Within DFT (r2SCAN), AgScSSe [R3m] is found to have a frequency of the lowest Γ-point optical mode (negative values denote imaginary frequencies) of 50.46 cm^-1. Within hybrid DFT (HSE06), BeRb2Cs2P2 [R-3m] is found to have a V/N of 38.7 Å3/atom. AlAg [P4/mmm] was studied in AM05, where its density of states N(E) averaged over approximately EF ± 0.2 eV equals 0.359 states/eV per atom, its Fermi velocity averaged over the Fermi surface equals 9.849 10⁵ m/s, its unscreened plasma energy averaged over polarisation directions equals 8.296 eV, its intraband plasma frequency ωp (E ∥ ab) equals 8.257 eV, its bare c-axis plasma frequency ωp,c equals 8.374 eV and its directionally averaged resistivity–mean free path product equals 8.245 10⁻¹⁶ Ω m². Within DFT (r2SCAN), Ag2CaGe2 [I4/mmm] (+2% [110] uniaxial strain, lateral dimensions fixed) is found to have a density of states N(E) averaged over approximately EF ± 0.2 eV of 0.287 states/eV per atom, a strain energy per atom of 2.432 meV atom⁻¹ and a uniaxial normal stress (compression negative) of 1.832 GPa. InSc5Hf3 [Imm2] was studied in DFT-PBEsol, where its incompressibility equals 77 GPa. Within DFT-PBEsol, In3Ir2Ti3 [P-62m] (remark: without LO-TO splitting) is found to have a highest phonon wavenumber at q = 0 (without LO–TO splitting) of 271 cm^-1. SnNi8 [I4/mmm] was studied in PET-OMat-S (machine-learned potential), where its V/N equals 11.7 Å3/atom. Within G0W0+BSE, ilmenite-type ZnTiO3 [R-3] is found to have a binding energy E_bind of the lowest momentum-direct exciton of 0.536 eV, a photon energy of the first optically allowed exciton resonance of 4.885 eV and an index of refraction n at a wavelength of 589 nm accounting for electron-hole attraction of 2.236. tetragonal NbKO3 (uniaxial strain ε = +2% along [001]) was studied in DFT (r2SCAN), where its frequency of the lowest Γ-point optical mode (negative values denote imaginary frequencies) equals -67.40 cm^-1, its average electronic part of the relative permittivity equals 4.898, its polarization-averaged long-wavelength refractive index equals 2.213 and its birefringence (ne − no) equals -0.257. Experiment gives unstrained NbKO3 (Amm2) an electronic permittivity of 4.69 and a refractive index of 2.3. Experiment gives unstrained NbKO3 (orthorhombic, Amm2) a size of the birefringence of 0.1323 (single crystal, at 1064 nm). ordered Cd0.75Zn0.25S [I-42m] was studied in hybrid DFT (HSE06), where its frequency of the lowest Γ-point optical mode (negative values denote imaginary frequencies) equals 63.08 cm^-1. Within DFT-PBEsol, In2ZnS2TeSe [P1] is found to have an orientationally averaged effective hole mass (harmonic average) of 0.233 m0, a Hill shear modulus of 18.22 GPa, a VRH Young's modulus of 46.51 GPa, a Γ-point frequency of the computational cell's topmost phonon branch of 301.7 cm^-1, an energy relative to the composition-weighted average of ZnIn2S2Se2 and ZnIn2S2Te2 in their P1 forms of 2.481 meV atom⁻¹ and a ν_VRH of 0.276. ScPO4 [P21/c] was studied in DFT (r2SCAN), where its ΔHf equals -2.75 eV per atom. K5CuSbAs [R3m] was studied in DFT-PBEsol, where its ΔHf equals -0.33 eV per atom. Within MACE-MPA-0 (machine-learned potential), KNaCdS2 [P2/c] is found to have a ΔHf of -0.85 eV per atom. Within SevenNet-0+D3(BJ) (machine-learned potential), Ga2In2Se3Te [Cm] (biaxially strained by -1% in the (100) plane) is found to have a strain energy per atom of 1.470 meV atom⁻¹ and an average of the two in-plane principal stresses (tension taken as positive) of -0.845 GPa. AgPt4Sr [F-43m] was studied in HISS, where its calculated band gap Eg equals 0.00 eV. Within DFT-PBEsol, As2SO6 [C2/c] is found to have a static relative permittivity of 10.7. Within DFT-PBEsol, ordered In0.5Ga0.5Te [I4/mcm] is found to have a frequency of the lowest Γ-point optical mode (negative values denote imaginary frequencies) of -41.31 cm^-1. Within hybrid DFT (HSE06), AuRuHfMg [F-43m] (fixed MgHfRuRh cell) is found to have a density of states N(E) averaged over approximately EF ± 0.2 eV of 0.443 states/eV per atom and a Fermi velocity averaged over the Fermi surface of 6.609 10⁵ m/s. YSc2N3 [Pmmn] was studied in DFT-PBEsol, where its Hill shear modulus equals 146.1 GPa, its VRH Young's modulus equals 350.5 GPa, its ν_VRH equals 0.200, its longitudinal wave velocity of the polycrystalline aggregate equals 8.830 km/s, its vt (polycrystal) equals 5.408 km/s and its elastic-constant Debye temperature TD equals 771.3 K. Within DFT-PBEsol, NbTi5 [Cmmm] is found to have a mass per unit volume of 5.502 g/cc, a mean nearest-neighbour (NN) spacing of 2.732 Å, an a of 4.563 Å, a cell length b of 13.59 Å, a c-axis lattice parameter of 3.235 Å and a ⟨d⟩ from the Nb site to its 8 NNs of 2.729 Å. Al4Se3STe2 [C2] was studied in PET-MAD-S 1.6 (machine-learned potential) (remark: doubtful: this method may have relaxed the cell to another structure than the given one; without LO-TO splitting), where its highest phonon wavenumber at q = 0 (without LO–TO splitting) equals 385 cm^-1. Within DFT (r2SCAN), Sc2ZnO4 [Fd-3m] is found to have a V/N of 11.9 Å3/atom. Within DFT-PBEsol, Li9NS3 [Pm-3m] is found to have a ΔHf of -1.08 eV per atom.